Computed values

Within PBEsol + defect scattering theory, the zirconium interstitial (Zr_i) in cobalt disilicide (CoSi2) (Fm-3m) (remark: not checked against measurements) is found to have a specific residual resistivity (dilute limit) of 6.87 μΩ cm per at.%.